Simulation summary

| Crystal | Space group | Case | Method | Average nearest-neighbor distance [angstrom] | Vertical distance between the film's topmost and bottommost nuclei [angstrom] | Closest atom–atom distance [angstrom] |
|---|---|---|---|---|---|---|
| TaRuCoGa | F-43m | (110) surface, 4.3 Å film | PBEsol | 2.433 | 2.417 | 2.366 |